Calculated properties

formula  space group  case  theory  shortest Cr–Te bond length, q = 0 [Å]  off-center distance of the Cr dopant, charge state 0 [Å]  shortest Cr–Te bond length, q = -1 [Å]  off-center distance of the Cr dopant, charge state -1 [Å]
monoclinic Bi1 Sb1 Te3  No. 10  Cr-on-Sb substitution, ordered alloy  hybrid DFT (HSE06)  2.81  0.25  2.84  0.17